[r²SCAN] Zr2WTi3 (space group No. 166): density of states within about 0.2 eV of the Fermi level = 1.625 states/eV per atom, Drude plasma energy (mean over directions) = 3.157 eV, Drude plasma energy (in the basal plane) = 3.138 eV, Drude plasma energy (along c) = 3.195 eV, resistivity times mean free path, ρλ (mean over directions) = 11.06 10⁻¹⁶ Ω m², resistivity times mean free path, ρλ (in the basal plane) = 11.46 10⁻¹⁶ Ω m²
[HSE03] CoNi2Al3 (space group P-3m1): density of states within about 0.2 eV of the Fermi level = 0.528 states/eV per atom
[LDA] germanium ditelluride (GeTe2) (space group No. 186) (remark: doubtful): density of states within about 0.2 eV of the Fermi level = 0.632 states/eV per atom
[rVV10] ScTaP (space group No. 129): density of states within about 0.2 eV of the Fermi level = 0.518 states/eV per atom
[MS0] TiNbGe (space group Ima2): density of states within about 0.2 eV of the Fermi level = 0.596 states/eV per atom
[PBEsol] Cu3S2Se (space group No. 160): density of states within about 0.2 eV of the Fermi level = 0.754 states/eV per atom, shear modulus (Hill average) = 16.09 GPa, Young's modulus (Hill average) = 45.56 GPa, elastic constant C11 = 102.2 GPa, elastic constant C12 = 78.29 GPa, elastic constant C13 = 78.30 GPa
[PBEsol+SOC] Ti2CSi (space group No. 194) (remark: doubtful): density of states within about 0.2 eV of the Fermi level = 0.381 states/eV per atom
[HSE06] Fe5Rh (space group C2/m): density of states within about 0.2 eV of the Fermi level = 0.371 states/eV per atom, spin polarisation near the Fermi level = -48.56 %, largest spin moment on one atom = 3.221 μB
[HSE06] VAg2 (space group No. 63) (remark: not the ground state; doubtful: the cell isn't fully relaxed): density of states within about 0.2 eV of the Fermi level = 0.312 states/eV per atom, spin polarisation near the Fermi level = -28.73 %, largest spin moment on one atom = 2.745 μB
[LAK] ZrAuAl (space group No. 194), uniaxial strain ∥ [11-20]: +3%, transverse dimensions constant: density of states within about 0.2 eV of the Fermi level = 0.731 states/eV per atom
[HISS+SOC] Ca2PtAuP2 (space group No. 187), +4.5% (001) biaxial strain: density of states within about 0.2 eV of the Fermi level = 0.148 states/eV per atom, energy relative to the unstrained cell = 35.31 meV/atom, mean in-plane stress, positive in tension = 5.749 GPa
[SCAN] YZrAg4 (space group Cmmm): density of states within about 0.2 eV of the Fermi level = 0.342 states/eV per atom
[LDA] PdNi2Al (space group P4/mmm), at 7.5 GPa: density of states within about 0.2 eV of the Fermi level = 1.099 states/eV per atom, mean Fermi velocity = 2.386 10⁵ m/s, largest spin moment on one atom = 0.000 μB
[SCAN] BaMg2Pt (space group No. 160): density of states within about 0.2 eV of the Fermi level = 0.577 states/eV per atom, mean Fermi velocity = 4.830 10⁵ m/s
[vdW-DF] Fe3NiB2 (space group No. 42): density of states within about 0.2 eV of the Fermi level = 0.624 states/eV per atom, spin polarisation near the Fermi level = -16.53 %, largest spin moment on one atom = 2.134 μB
[OFR2] Cu3AsS4 (space group P-43m), -2% uniaxial strain along [110]: density of states within about 0.2 eV of the Fermi level = 0.309 states/eV per atom, energy relative to the unstrained cell = 2.213 meV/atom, uniaxial stress, positive in tension = -1.544 GPa
[LDA] Sr2Cd2SiGe (space group P4mm), on the lattice of Sr2Mg2SiGe: density of states within about 0.2 eV of the Fermi level = 0.213 states/eV per atom
[PBEsol] TaPt8 (space group No. 139), uniaxially strained by +0.8% along [100]: density of states within about 0.2 eV of the Fermi level = 0.853 states/eV per atom, energy relative to the unstrained cell = 0.717 meV/atom, uniaxial stress, positive in tension = 1.942 GPa
[LDA] PdNiGe (space group No. 129), uniaxially strained by +1.5% along [110]: density of states within about 0.2 eV of the Fermi level = 0.161 states/eV per atom, energy relative to the unstrained cell = 1.978 meV/atom, uniaxial stress, positive in tension = 3.194 GPa
[optB88-vdW] B11 TiAg (space group No. 129) (remark: doubtful): density of states within about 0.2 eV of the Fermi level = 0.576 states/eV per atom, mean Fermi velocity = 2.521 10⁵ m/s
[AM05] Ni2C (space group P-62m): density of states within about 0.2 eV of the Fermi level = 0.386 states/eV per atom
[LDA] TaBS (space group No. 166), at the lattice parameters of TaBSe: density of states within about 0.2 eV of the Fermi level = 0.164 states/eV per atom
[LDA] CaAlF6 (space group Fm-3m): density of states within about 0.2 eV of the Fermi level = 1.274 states/eV per atom
[HISS] Zr2Sn (space group No. 140): density of states within about 0.2 eV of the Fermi level = 0.350 states/eV per atom, shear modulus (Hill average) = 77.14 GPa, Young's modulus (Hill average) = 190.4 GPa, elastic constant C11 = 201.3 GPa, elastic constant C12 = 75.43 GPa, elastic constant C13 = 70.09 GPa
[PBEsol] RbPI6 (space group No. 12): density of states within about 0.2 eV of the Fermi level = 0.660 states/eV per atom
[LDA] Mg4LaSi3 (space group P4/mmm), on the lattice of Mg4LaGa3: density of states within about 0.2 eV of the Fermi level = 0.334 states/eV per atom
[r2SCAN+D4] SrHg2O3 (space group No. 71): density of states within about 0.2 eV of the Fermi level = 0.197 states/eV per atom
[HSE06] cubic zirconium mononitride, uniaxially strained by -1.5% along [111]: density of states within about 0.2 eV of the Fermi level = 0.276 states/eV per atom, mean Fermi velocity = 11.92 10⁵ m/s
[r²SCAN] PtAg3 (space group No. 221), +2% (111) biaxial strain: density of states within about 0.2 eV of the Fermi level = 0.273 states/eV per atom, energy relative to the unstrained cell = 8.268 meV/atom, mean in-plane stress, positive in tension = 3.760 GPa
[WC] InBSb2 (space group No. 115), uniaxially strained by +1.6% along [001]: density of states within about 0.2 eV of the Fermi level = 0.157 states/eV per atom, mean Fermi velocity = 4.650 10⁵ m/s
[r²SCAN] Mg2Sc2Pd (space group No. 139): density of states within about 0.2 eV of the Fermi level = 0.566 states/eV per atom
[PBEsol] τ-manganese aluminum (space group No. 123), uniaxially strained by +0.5% along [100]: density of states within about 0.2 eV of the Fermi level = 0.542 states/eV per atom, mean Fermi velocity = 4.593 10⁵ m/s, spin polarisation near the Fermi level = -39.83 %, largest spin moment on one atom = 2.310 μB, energy relative to the unstrained cell = 0.222 meV/atom, uniaxial stress, positive in tension = 1.054 GPa; vs experiment: unstrained MnAl (τ, P4/mmm): ordered moment = 1.94 μB (for Mn)